Compound  Space group  Case  Functional  Average binding energy of interstitial Fe [eV]  Volume expansion upon Fe insertion [%]  Energy above competing phases after full Fe insertion [meV atom⁻¹]
VTe$_2$ (vanadium telluride)  No. 164  element: Fe  r2SCAN+rVV10  -0.56  31.8  286